r2SCAN+rVV10 run on Ge₅O(AsO₄)₆ [P-31c, #163] finished: electron effective mass = 0.45 m_0
r2SCAN+rVV10 run on Pb₃Ir₂Te₃ (10-11) surface [R-3, #148] (remark: may be polar) finished: specific surface energy = 0.89 J/m2
r2SCAN meta-GGA run on Pt₃In₂ [Pmma, #51] finished: B0 = 163 GPa
DFT (PBEsol) run on InGa₃Te₄ [I422, #97] finished: D_calc = 6.33 g cm⁻³, energy relative to competing phases = 77 meV/atom, electronic density of states at the Fermi level N(EF) = 0.08 per eV per atom
r2SCAN meta-GGA run on WMoPt₄ (031) surface [Pmmm, #47] finished: specific surface energy = 2.46 J/m2
r2SCAN+rVV10 run on CsNb₁₀P₅S₁₀ [Amm2, #38] finished: theoretical E_gap = 0.00 eV
r2SCAN+rVV10 run on SbAs₃O₆ [P2₁, #4] finished: G = 17 GPa, Young's modulus = 41 GPa
r2SCAN meta-GGA run on Nd₄SmTbTa₂N₈ [C2, #5] finished: enthalpy of formation = -1.56 eV/atom
r2SCAN meta-GGA run on Hf₅Si₄ (112) surface [P4₁2₁2, #92] finished: specific surface energy = 2.22 J/m2
HSE06 hybrid DFT run on Cd₂RuCl₆ [Pnnm, #58] finished: theoretical E_gap = 2.57 eV
HSE06 hybrid DFT run on Sr₄Mg₂Sb₂S₃ [P-3m1, #164] finished: theoretical E_gap = 1.53 eV
r2SCAN+U+rVV10 run on LiTiV₂F₁₅ [P2₁, #4] finished: enthalpy of formation = -3.03 eV/atom